First-principles data

compound; system; theory; remark; C 1s binding energy (referenced to the vacuum level of the adsorbate-free surface, calibrated to one measured line) [eV]
hydroxylated anatase TiO2(001), with 4.7 terminal OH per nm²; "C atom (in C4H9O; bonded to 3 H and C; one of 3 alike) of the adsorbed product of the step OH* + tBuOH → OtBu* + H2O, coverage 0.78 per nm²"; PBEsol ΔSCF on r²SCAN+rVV10 geometries; "the real surface's full reconstruction is left out; the product may have lower forms"; 289.84
clean m-HfO2(001); "C atom (bonded to 2 H and 2 C; one of 2 alike) of intact adsorbed Ru(EtCp)2, adsorbate coverage of 0.95 per nm²"; HSE06 ΔSCF on r²SCAN+rVV10 geometries; "its lab check passed, but had no case like this; the surface is metastable, as it has a lower form; partly dissociated, with a bond stretched by over 18%; a bond of the surface opens"; 290.41
α-cristobalite SiO2(101) slab with single (Q3) silanols at a coverage of 4.9 nm⁻²; "C atom (in C12H14O3Y; bonded to H, 2 C and Y; one of 6 alike) of the adsorbed product of the step O-Y(MeCp)2* + O3 → O-Y(MeCp)(MeCpO3)* (earlier: Y(MeCp)3 binds at O-H and loses MeCp as MeCpH), adsorbate coverage of 0.61 per nm²"; HSE06 ΔSCF on r²SCAN+rVV10 geometries; "its lab check passed, but had no case like this; the product may have lower forms"; 289.22
a-Al2O3 with OH coverage of 7.2 nm⁻²; "C atom (bonded to O and 2 C; one of 2 alike) of intact adsorbed 2,2,6,6-tetramethyl-3,5-heptanedione (enol), adsorbate coverage of 0.45 per nm²"; r²SCAN ΔSCF on r²SCAN+rVV10 geometries; "its lab check passed, but had no case like this; one small patch, and a learned potential made the glass; the surface is metastable, as it has a lower form; less sure, as electrons probably drifted into a level that the hole pulls down"; 292.64